Computed values

With mBJ, we obtain for ordered ZnSe0.75Te0.25 in P3m1 a hole mass (harmonic mean over directions) of 0.406 m_e.
With DFT (PBE), we obtain for PdF2-type magnesium difluoride (external pressure of 20 GPa) (remark: doubtful) a hole mass (harmonic mean over directions) of 2.560 m_e.
With r2SCAN meta-GGA, we obtain for Ruddlesden–Popper Ti2Sr3O7 in I4/mmm a hole mass (harmonic mean over directions) of 1.421 m_e.
Calculations on Ge3N2O3 in Cmc2_1 with AM05 (remark: doubtful) yield a hole mass (harmonic mean over directions) of 1.004 m_e.